Calculated properties

Crystal; Space group; Case; Functional; Remark; Result
GaAl4Sb5; #82; -; DFT (PBEsol); -; "hole mass (harmonic mean over directions) 0.149 m_e; shear modulus (Hill average) 29.41 GPa; Young's modulus (Hill average) 74.55 GPa; elastic constant C11 86.86 GPa; elastic constant C12 33.65 GPa"
TiSnPtS6; #146; +2.4% (0001) biaxial strain; vdW-DF-C09; doubtful: the cells may differ in a second way, such as a distortion that only some of them made, so their differences needn't come from the stated change; lowest optical phonon at the zone centre (negative if imaginary) 60.22 cm⁻¹
Y3CuSi2Al3; #189; -; DFT (PBEsol); -; "lowest optical phonon at the zone centre (negative if imaginary) 125.2 cm⁻¹; resistivity from phonons at 300 K (in the basal plane) 31.88 μΩ cm; resistivity from phonons at 300 K (along c) 50.99 μΩ cm; electron-phonon coupling constant λ 0.397; electrons' mean free path at 300 K 5.939 nm"
Sc2InYN4; Cmmm; -; DFT (PBEsol); -; formation energy -1.4 eV per atom
rock salt GeC; #225; -; LAK; -; "density of states within about 0.2 eV of the Fermi level 0.374 states/eV per atom; mean Fermi velocity 6.981 10⁵ m/s; energy relative to the R3m structure 1013 meV/atom"
2H-TaSe2; #194; +1.6% uniaxial deformation along [1-100]; r2SCAN+D3(BJ); -; mean transverse strain -0.327 %
Sn3WS2Se3; #156; -; r2SCAN+rVV10; -; volume 24 Å³ per atom
SnGe3; #122; -; hybrid DFT (HSE06); -; volume 26 Å³ per atom
SbGaTe3; P21/m; -; MACE-MPA-0+D3(BJ) (machine-learned potential); -; bulk modulus 32 GPa
Cu2CdIn2Se3S2; #8; -; DFT (r2SCAN); doubtful: the gap is so narrow that the bands may be inverted; hole mass (harmonic mean over directions) 0.261 m_e
BaCaAg2Sn2; #44; -1.5% (100) biaxial strain; DFT (r2SCAN); -; "longest distance from Sn to its first shell of neighbours 3.592 Å; strain normal to the (100) plane 1.038 %"
Li3SbTe4; I-42m; -; DFT (r2SCAN); -; lowest optical phonon at the zone centre (negative if imaginary) 32.94 cm⁻¹
Zn3Cd2In2S8; F222; -3.6% biaxial strain in the (001) plane, other dimensions held; r2SCAN+SOC; -; calculated band gap 1.9 eV
chalcopyrite-type CuPN2; -; +0.75% uniaxial deformation along [110]; GLLB-SC; -; calculated smallest direct gap 4.208 eV
Ti3TaGa2N2; P3m1; -; DFT (PBEsol); without LO-TO splitting; highest zone-center phonon frequency 610 cm⁻¹
MnTiF6; #225; +1% uniaxial deformation along [111]; hybrid DFT (HSE06); -; lowest optical phonon at the zone centre (negative if imaginary) 14.08 cm⁻¹
Hf2W; #139; -; hybrid DFT (HSE06); -; calculated band gap 0.0 eV
SrMgGaAl2; Imm2; -; DFT (PBEsol); -; "density of states within about 0.2 eV of the Fermi level 0.273 states/eV per atom; shear modulus (Hill average) 40.50 GPa; Young's modulus (Hill average) 96.61 GPa; Drude plasma energy (mean over directions) 4.227 eV; resistivity times mean free path, ρλ (mean over directions) 20.98 10⁻¹⁶ Ω m²; Poisson's ratio (Hill average) 0.193"
Ag2ScInS4; #82; +1.2% [001]/[100] shear strain; vdW-DF-C09; -; "energy relative to the unstrained cell 0.114 meV/atom; shear stress 0.126 GPa"
KBiSe2; R3m; at 6 GPa; DFT (r2SCAN); -; change in volume -11.84 %
Ta5Ru; #12; -; PET-OMat-S (machine-learned potential); -; "shear modulus (Hill average) 70.66 GPa; Young's modulus (Hill average) 190.8 GPa; Poisson's ratio (Hill average) 0.350; longitudinal speed of sound in a polycrystal 4.380 km/s; transverse speed of sound in a polycrystal 2.103 km/s; elastic Debye temperature 271.5 K"
CoAuCu; #156; +3% biaxial (11-20) strain at constant perpendicular cell length; DFT (LDA); -; "density of states within about 0.2 eV of the Fermi level 1.103 states/eV per atom; mean Fermi velocity 3.052 10⁵ m/s; spin polarisation near the Fermi level -70.61 %; largest spin moment on one atom 1.711 μB"
LaCoAl5; #123; -; PET-OMat-S (machine-learned potential); -; "elastic constant C44 57.75 GPa; Poisson's ratio (Hill average) 0.196; longitudinal speed of sound in a polycrystal 6.240 km/s; transverse speed of sound in a polycrystal 3.837 km/s; elastic Debye temperature 475.3 K"
Sc2ZrN2; #166; -; r2SCAN+D3(BJ); -; density of states within about 0.2 eV of the Fermi level 0.481 states/eV per atom